First-principles data

Task: estimate the hybrid DFT (HSE06) result for monoclinic In3ScY2Se6 [C2/m].
Answer: volume 27.7 Å^3/atom

Task: estimate the DFT (PBEsol) result for hexagonal HgMg5O6 [P-6m2].
Answer: volume 12.4 Å^3/atom